Relaxed structures from a DFT study of these cases:
- a Ga dangling bond (backed by three N) with Si in place of the Ga near the interface of Si3N4 on the polar faces of Al0.25Ga0.75N
- a Ga dangling bond (backed by three N) near the interface of Si3N4 on the polar faces of Al0.25Ga0.75N

They can include metastable forms and reference structures, such as a clean host or a free molecule. Learned potentials proposed many of the starting structures, and made any amorphous part.

A periodic cell (Al20Ga54H20N146Si51), relaxed in HSE06:
291
Lattice="11.4786 0 0 -0.4415 11.4701 0 -0.3003 -0.2072 23.7841" pbc="T T T"
H 7.322 10.315 0.02
N 10.201 1.202 0.475
N 0.042 6.632 0.532
N 9.176 4.409 0.676
N 6.997 1.982 0.8
N 3.834 2.717 0.827
N 0.753 3.525 0.833
N 6.093 5.028 0.759
N 2.128 8.902 0.845
N 10.568 9.684 0.83
N 4.309 11.077 0.768
N 8.311 7.375 0.921
N 5.25 8.044 0.915
N 1.64 0.418 0.961
N 3.104 5.81 0.964
N 7.479 10.422 1.009
Ga 8.749 2.5 1.243
Ga 10.146 7.86 1.334
Al 9.259 10.973 1.324
Ga 6.544 0.274 1.417
Ga 3.369 0.896 1.432
Al 0.409 1.682 1.355
Ga 5.691 3.193 1.392
Ga 10.955 4.874 1.391
Ga 7.837 5.575 1.439
Ga 1.791 7.053 1.373
Al 0.844 10.191 1.424
Ga 2.582 4.097 1.453
Al 4.769 6.27 1.452
Ga 6.993 8.633 1.546
Ga 3.906 9.331 1.494
N 9.237 10.942 3.241
N 0.364 1.762 3.272
N 8.8 2.519 3.254
N 10.971 4.851 3.307
N 10.11 7.845 3.296
N 0.869 10.079 3.332
N 6.536 0.208 3.368
N 3.502 0.959 3.381
N 5.67 3.326 3.353
N 2.581 4.059 3.402
N 7.832 5.551 3.365
N 4.834 6.332 3.375
N 1.74 7.117 3.373
N 3.904 9.324 3.42
N 6.956 8.617 3.455
Ga 1.693 0.451 3.91
Ga 10.107 1.248 3.944
Ga 7.005 2.017 3.924
Al 3.048 5.833 3.919
Ga 10.556 9.651 3.936
Ga 3.911 2.762 3.982
Ga 0.81 3.525 3.965
Ga 9.21 4.291 3.95
Al 6.096 5.06 3.975
Ga -0.026 6.611 3.994
Ga 8.339 7.345 3.978
Al 5.223 8.082 4.015
Al 2.147 8.858 4
Ga 7.462 10.439 3.97
Ga 4.354 11.146 4.029
N 1.702 0.465 5.886
N 10.11 1.234 5.899
N 6.998 1.964 5.901
N 3.906 2.759 5.923
N 0.785 3.548 5.924
N 9.262 4.306 5.902
N 6.116 5.048 5.862
N 3.008 5.848 5.851
N -0.022 6.564 5.946
N 8.346 7.366 5.916
N 5.201 8.135 5.895
N 2.174 8.859 5.904
N 10.549 9.657 5.889
N 7.434 10.461 5.924
N 4.381 11.134 5.98
Al 6.558 0.219 6.53
Ga 3.463 0.97 6.54
Ga 8.773 2.504 6.514
Ga 5.677 3.263 6.533
Ga 2.581 4.056 6.523
Al 10.993 4.807 6.525
Ga 7.883 5.564 6.5
Ga 4.783 6.327 6.517
Al 1.732 7.1 6.494
Ga 10.124 7.88 6.538
Ga 6.985 8.649 6.504
Al 3.905 9.373 6.525
Ga 9.223 10.922 6.545
Ga 0.4 1.741 6.562
Ga 0.845 10.156 6.556
N 6.545 0.223 8.438
N 11.004 4.796 8.421
N 7.836 5.56 8.436
N 1.739 7.103 8.387
N 6.955 8.632 8.448
N 3.934 9.346 8.42
N 3.438 1.009 8.49
N 0.441 1.701 8.541
N 8.773 2.506 8.457
N 5.638 3.287 8.496
N 2.627 4.007 8.489
N 4.836 6.328 8.479
N 10.119 7.922 8.481
N 0.867 10.208 8.538
N 9.226 10.922 8.496
Ga 9.21 4.317 9.029
Ga -0.027 6.611 9.029
Ga 8.324 7.368 9.02
Al 5.231 8.105 9.034
Ga 10.107 1.24 9.112
Ga 6.995 2.006 9.093
Al 3.906 2.742 9.096
Ga 0.855 3.522 9.133
Al 6.112 5.039 9.052
Ga 3.033 5.818 9.091
Ga 2.169 8.865 9.12
Ga 7.44 10.414 9.079
Ga 4.31 11.158 9.053
Al 1.764 0.47 9.178
Ga 10.577 9.707 9.198
N 6.118 4.998 10.943
N 8.351 7.392 10.927
N 5.208 8.123 10.923
N 3.892 2.641 11.016
N 9.204 4.321 10.95
N 2.974 5.825 11.037
N -0.008 6.651 10.952
N 7.436 10.421 11.036
N 4.193 11.153 11.01
N 1.856 0.51 11.134
N 10.107 1.3 11.054
N 7.055 1.984 11.063
N 0.828 3.504 11.129
N 2.195 8.814 11.087
N 10.589 9.786 11.22
Ga 10.974 4.875 11.53
Ga 6.469 0.176 11.578
Al 8.809 2.583 11.575
Ga 5.672 3.219 11.643
Ga 7.862 5.623 11.58
Ga 4.785 6.288 11.558
Ga 10.113 7.918 11.608
Ga 6.989 8.608 11.571
Al 3.928 9.308 11.627
Al 0.402 1.715 11.656
Al 1.681 7.071 11.682
Si 3.549 0.987 11.817
Ga 2.606 4.038 11.789
Ga 9.138 11.042 11.766
Ga 0.984 10.139 11.892
H 0.259 1.476 13.222
N 6.078 -0.103 13.384
N 8.944 2.948 13.378
N 10.792 5.201 13.454
N 8.074 5.771 13.489
N 4.995 6.114 13.452
N 1.386 7.156 13.549
N 9.986 7.816 13.496
N 6.972 8.274 13.452
N 4.045 8.696 13.563
N 5.549 3.158 13.69
N 2.934 4.285 13.653
N 9.008 0 13.798
N 1.559 9.829 13.825
H -0.027 4.533 13.881
Si 9.145 4.566 13.926
H 6.514 3.367 13.959
Si 8.388 7.41 14.006
Si 5.478 7.62 14.042
H 4.254 9.626 13.959
Si -0.222 6.84 14.115
Si 4.541 4.653 14.2
Si 5.465 1.27 14.312
H 0.434 2.636 14.305
Si 2.374 8.346 14.32
H 9.303 10.983 14.354
Si 6.931 11.18 14.47
Si 8.79 1.723 14.552
N 0.535 3.38 15.004
N 7.184 1.377 15.053
Si 2.158 3.895 15.118
Si 0.875 10.604 15.114
N 1.488 0.806 15.379
N 10.651 10.64 15.535
N 9.188 4.32 15.592
N 4.607 0.428 15.724
N 3.348 2.729 15.689
N 8.453 7.852 15.713
N 10.058 1.832 15.76
N 5.676 7.653 15.753
N 6.577 10.178 15.784
N 4.687 4.823 15.933
N -0.397 6.786 15.866
Si 10.593 3.45 16.019
N 2.793 8.044 16.009
Si -0.136 0.803 16.13
Si 2.997 1.168 16.126
H 9.031 5.111 16.199
N 1.933 5.243 16.249
Si 7.022 8.59 16.287
Si 9.795 7.581 16.747
Si 4.36 7.927 16.747
N 1.269 10.024 16.75
Si 4.516 3.327 16.817
Si 5.246 10.865 16.754
H 6.363 2.007 16.874
Si 3.431 5.384 17.047
Si 0.478 5.742 17.002
Si -0.381 10.199 17.154
Si 2.497 9.163 17.443
N 4.23 9.573 17.378
N 5.662 2.327 17.548
N 11.05 4.207 17.46
H 6.8 6.053 17.695
N 2.582 1.348 17.779
N 10.289 8.911 17.791
N -0.167 0.315 17.857
N 9.392 6.43 17.941
N 4.043 6.694 17.945
N 6.829 0.116 18.018
N 3.49 3.993 18.046
N 7.072 8.765 18.003
H 2.018 0.616 18.181
N 0.593 6.74 18.435
H 8.726 2.144 18.537
Si 7.921 5.995 18.648
Si 7.353 10.359 18.722
Si 2.664 2.723 18.786
Si 10.051 3.889 18.901
Si 5.892 1.276 18.991
N 9.635 2.209 18.983
N 8.346 4.431 19.195
Si 10.559 6.511 19.225
N 2.098 8.843 19.181
Si 10.349 0.683 19.276
N 8.962 10.671 19.354
Si 10.096 9.296 19.488
Si 6.491 8.124 19.564
Si 4.263 6.278 19.665
N 4.971 -0.065 19.806
N 1.291 3.028 19.818
Si 1.594 7.262 19.78
N 10.922 4.976 19.928
N 3.8 2.294 19.978
N 5.414 4.907 20.023
N 2.554 5.857 20.119
N 7.489 6.861 20.099
N 4.884 7.925 20.113
N 6.384 2.486 20.203
N 9.888 7.772 20.17
N 6.628 9.753 20.165
Si 7.096 4.053 20.286
N 2.13 0.317 20.357
N -0.036 9.889 20.436
Si 1.71 10.061 20.42
Si 1.118 4.655 20.461
Si 3.764 0.731 20.649
Si 4.884 3.367 20.601
Si 4.775 9.742 20.645
Si 1.122 1.599 20.901
N 10.982 0.933 20.997
H -0.392 10.702 20.951
Si 8.683 7.372 21.317
H 0.143 8.219 21.344
N 0.69 7.36 21.395
N 3.134 9.888 21.515
Si 7.254 10.089 21.762
N 8.37 0.272 22.024
N 7.344 4.316 22.027
N 0.767 4.826 22.177
N 9.539 6.028 22.213
N 8.19 8.74 22.174
N 5.525 10.147 22.25
H 7.566 0.82 22.346
N 4.061 0.938 22.328
N 4.506 3.64 22.262
Si 9.808 1.252 22.375
N 1.662 2.295 22.391
N 10.104 3.031 22.383
H 5.463 6.136 22.388
Si -0.172 6.237 22.488
Si 8.954 4.402 22.684
Si 5.761 4.746 22.786
Si 4.048 10.826 22.8
Si 3.418 2.411 22.889
Si 0.365 3.348 22.892
H 1.896 8.684 23.609
H 10.221 9.461 23.592
H 7.958 7.333 23.696
H 4.982 7.89 23.68
